Calculated properties

crystal & system & theory & remark & result \\
\hline
the reaction CH3CH2OH* + Cl* → CH3CH2O* + HCl* on Cu(111) & - & rev-vdW-DF2 & - & TS O···H distance (bond cleavage) 2.18 Å; TS H···Cl distance (bond formation) 1.31 Å; absolute value of the transition-state imaginary frequency, frozen slab 84 cm⁻¹; q$_{Bader}$(ads) at the TS -0.60 e; change in forward activation energy on including zero-point energy -0.12 eV \\
single Al adatom on the La-terminated (331) surface of C15-Al$_2$La & ideal cut, lowest-energy termination & RPBE + transition-state theory with r2SCAN vibrations & the same calculation in r2SCAN missed its lab check on pure metals' adatoms; this ideal face wouldn't be stable in equilibrium & log10 of the [-110]-direction defect diffusion coefficient in cm²/s at 300 °C -9.1 \\